{"formula": "monoclinic N3Zr4", "sg": "C2/m", "xc": "r²SCAN", "volume [Å³ per atom]": 13.9}
{"formula": "hexagonal B42KMg12Sc12", "sg": "P-62m", "xc": "r²SCAN+rVV10", "volume [Å³ per atom]": 11.8}
{"formula": "rhombohedral Ce6O12Si", "sg": "R-3", "xc": "r²SCAN", "volume [Å³ per atom]": 14.2}
{"formula": "hexagonal C2CrRe3", "sg": "P-6m2", "case": "NM calculation", "xc": "r²SCAN", "volume [Å³ per atom]": 11.0}
{"formula": "rhombohedral N9Sc5Zn6", "sg": "R-3m", "xc": "r²SCAN", "volume [Å³ per atom]": 11.4}
{"formula": "Ni8Cr2O11", "sg": "P-1", "xc": "r²SCAN+U", "volume [Å³ per atom]": 9.5}
{"formula": "trigonal Ir11La4", "sg": "P-3m1", "xc": "r²SCAN", "volume [Å³ per atom]": 18.7}
{"formula": "tetragonal Ba5Hf2O8Rb2", "sg": "I4mm", "xc": "r²SCAN+rVV10", "volume [Å³ per atom]": 25.3}
{"formula": "KAgMgSiO4", "sg": "Pc", "xc": "r²SCAN", "volume [Å³ per atom]": 14.0}
{"formula": "tetragonal Al2As4GeMg", "sg": "I-42m", "xc": "r²SCAN", "volume [Å³ per atom]": 23.7}
{"formula": "tetragonal Ir2KSb2", "sg": "I4/mmm", "xc": "r²SCAN+rVV10", "volume [Å³ per atom]": 24.7}
{"formula": "monoclinic IrMo2Nb3Te8", "sg": "Cm", "xc": "r²SCAN+rVV10", "volume [Å³ per atom]": 25.1}